AlH3(N(CH3)3) adsorbed on Mo(110) precovered with 2.3 acac per nm², 1.75 nm² cell, acac: acetylacetonate
functional: rev-vdW-DF2
remark: it may split as it lands; the layer has a lower arrangement that the search missed
shortest bond from adsorbate Al to surface Mo: 2.59 Å
shortest bond from adsorbate H to surface Mo: 1.83 Å
Al-N bond length within the adsorbate: 2.05 Å
C-N bond length within the adsorbate: 1.49 Å
longest Al-H bond length within the adsorbate: 1.81 Å